Simulation summary

[transition-state theory on r2SCAN+rVV10] amorphous SiO2 surface with an OH density of 4.1 nm⁻², bis(1-dimethylamino-2-propoxo)nickel adsorbed, 1.45 nm² of surface per supercell (remark: not checked against measurements; one patch of a glass that a learned potential made; the slab has a lower form): Arrhenius activation energy of molecular desorption (250 °C) = 1.91 eV, log10 of the prefactor of molecular desorption in s⁻¹ (250 °C) = 19.1, log10 of the rate constant of molecular desorption in s⁻¹ (150 °C) = -3.7, log10 of the rate constant of molecular desorption in s⁻¹ (250 °C) = 0.7, log10 of the rate constant of molecular desorption in s⁻¹ (350 °C) = 3.6, log10 of the rate constant of molecular desorption in s⁻¹ (450 °C) = 5.7
[HSE06-D3(BJ)//r2SCAN+rVV10] hydroxylated rutile SnO2(110) with terminal and bridging OH at 4.7 and 4.7 per nm² respectively, reaction O-H* + MoF6 → O-MoF5* + HF, 1.29 nm² of surface per supercell (remark: r2SCAN+rVV10 missed its lab check on barriers; a lower path may exist; a proton moves first, over the path's highest saddle; sensitive to the slab's thickness): transition-state energy of a proton's move on adsorption (relative to the separated reactants) = -0.39 eV
[transition-state theory on r2SCAN+rVV10] bare molybdenum(110), reaction [C6H13S]* + MoCl5 → Cl* + [C6H13S]MoCl4* at a full inhibitor layer of hexanethiol (bound by HexSH → C6H13S* + ½ H2; 5.9 per nm²), less one molecule per cell,, 1.54 nm² supercell, gas pressure 10 Pa (remark: not checked against measurements; from a constrained structure, not a true saddle; the adsorbed precursor is ionized, so this holds only at about one per cell; the reference layer relaxed to a lower form; the separated products may be too high; the top may be a constrained point on the way into the layer; with estimated vibrations): log10 of the net rate per site in s⁻¹, ignoring competing reactions (250 °C) = 3.0, log10 of the net rate per site in s⁻¹, ignoring competing reactions (400 °C) = 4.0, log10 of the net rate per site in s⁻¹, ignoring competing reactions (550 °C) = 3.5
[rev-vdW-DF2//r2SCAN+rVV10] clean TiN(100), reaction [C4H9S]* + Mo(CO)6 → [C4H9S]Mo(CO)5* + CO at a full inhibitor layer of butanethiol (bound by BuSH → C4H9S* + ½ H2; 5.6 per nm²), 1.78 nm² of surface per supercell (remark: not checked against measurements; from a constrained structure, not a true saddle; the reference layer relaxed to a lower form): transition-state energy (relative to the separated reactants) = 5.18 eV
[r2SCAN+rVV10] amorphous Si3N4 with 4.3 NH2 and 4.3 NH per nm², carrying the product of N-H* + MoO2(acac)2 → N-MoO2(acac)* + Hacac, reaction MoO2(acac)* + H2 → MoHO2* + Hacac, 2.33 nm² of surface per supercell (remark: one patch of a glass that a learned potential made; the precursor's own reaction is doubtful; the reference surface relaxed to a lower form; the slab has a lower form): zero-point correction to the transition-state energy (relative to the separated reactants) = 0.13 eV
[optB88-vdW//r2SCAN+rVV10] bare copper(111), reaction [C4H9S]* + TiI4 → I* + [C4H9S]TiI3 at a full inhibitor layer of butanethiol (bound by BuSH → C4H9S* + ½ H2; 6.1 per nm²), 1.48 nm² of surface per supercell (remark: not checked against measurements; a higher saddle may lie on the way; an inhibitor lifts off the surface, over an unknown barrier; includes a rearrangement of the surface; the top may be a constrained point on the way into the layer): transition-state energy (relative to the separated reactants) = 1.39 eV
[r2SCAN+rVV10] amorphous Al2O3 surface with an OH density of 7.2 nm⁻², reaction O-H* + MoCl5 → O-MoCl4* + HCl at a full inhibitor layer of FC6H4NH2 (bound by FC6H4NH2 + OH* → C6H5NF* + H2O; 3.6 per nm²), 1.11 nm² of surface per supercell (remark: not checked against measurements; one patch of a glass that a learned potential made; the slab has a lower form): reaction energy (from the separated reactants to the separated products) = 0.11 eV
[r2SCAN+rVV10] bare cobalt(0001), reaction CoCp2 → C10H9Co* + H* (by C-H scission; CoCp2 = bis(cyclopentadienyl)cobalt) at a full inhibitor layer of acetic acid (bound by AcOH → C2H3O2* + ½ H2; 6.8 per nm²), less one molecule per cell,, 1.47 nm² of surface per supercell (remark: the inhibitors move aside, over an unknown barrier): reacting C-H distance at the transition state = 1.78 Å, reacting H-Co distance at the transition state = 1.49 Å, reacting C-Co distance at the transition state = 1.88 Å
[transition-state theory on rev-vdW-DF2//r2SCAN+rVV10] bare tungsten(110), reaction MoCl5 → MoCl5* (between the inhibitors) at a full inhibitor layer of CF3C2H4SH (bound by CF3C2H4SH → C3H4SF3* + ½ H2; 6.1 per nm²), less one molecule per cell,, 1.48 nm² supercell, gas pressure 10 Pa (remark: not checked against measurements; from a constrained structure, not a true saddle; the inhibitors move aside, over an unknown barrier; the reference layer relaxed to a lower form; the top may be a constrained point on the way into the layer; with estimated vibrations): log10 of the rate constant of the reaction from the adsorbed state in s⁻¹ (400 °C) = -1.5
[r2SCAN+rVV10] amorphous HfO2 surface with an OH density of 6.7 nm⁻², reaction OctSH → C8H17S* + H* (by S-H scission; OctSH = 1-octanethiol), 2.39 nm² of surface per supercell (remark: one patch of a glass that a learned potential made; the product is barely a minimum): length of the new H-O bond in the product = 1.08 Å, length of the new S-Hf bond in the product = 2.70 Å
[transition-state theory on r2SCAN+rVV10] bare rhodium(111), bis(ethylcyclopentadienyl)ruthenium adsorbed on a full inhibitor layer of butanethiol (bound by BuSH → C4H9S* + ½ H2; 7.0 per nm²), less one molecule per cell,, 0.99 nm² supercell, gas pressure 10 Pa (remark: not checked against measurements; r2SCAN+rVV10's magnetism here may be an artefact; the reference layer relaxed to a lower form; with estimated vibrations): log10 of the equilibrium fractional coverage by the intact molecule, ignoring reactions (250 °C) = -8.3
[transition-state theory on optB88-vdW//r2SCAN+rVV10] bare ruthenium(10-10), reaction Ru(EtCp)2 → C14H17Ru* + H* (by C-H scission; Ru(EtCp)2 = bis(ethylcyclopentadienyl)ruthenium) at a full inhibitor layer of (dimethylamino)trimethylsilane (bound by SiMe3(NMe2) → SiC5H14N* + ½ H2; 2.2 per nm²), less one molecule per cell,, 0.92 nm² supercell, gas pressure 10 Pa (remark: not checked against measurements; crowded by its periodic images; its electronic state is in doubt; r2SCAN+rVV10's magnetism here may be an artefact; with estimated vibrations): Arrhenius activation energy of the reaction from the adsorbed state (250 °C) = 0.55 eV, log10 of the rate constant of the reaction from the adsorbed state in s⁻¹ (250 °C) = 8.3